{"formula": "Sc3Ir2Ni", "sg": "P4/mmm", "xc": "GGA-PBEsol", "remark": "without LO-TO splitting", "highest phonon wavenumber at q = 0 (without LO–TO splitting) [cm-1]": 329}
{"formula": "orthorhombic Cu2ZnSiS2Te2", "sg": "Fmm2, No. 42", "xc": "r²SCAN", "hole effective mass (harmonic mean over directions) [mₑ]": 0.442}
{"formula": "YAgSn", "case": "(10-10)-oriented film, approximately 8 Å thick", "xc": "SOGGA", "WF [eV]": 4.5}
{"formula": "hexagonal Zr4C2TeSe", "sg": "P-6m2, No. 187", "case": "hafnium dopant on a zirconium site (Hf(Zr)) (site 1 of 2), substitution level 1/16", "xc": "r²SCAN+SOC", "remark": "doubtful: it includes the strain energy of another functional's geometry", "ΔE_sub [eV]": 0.2}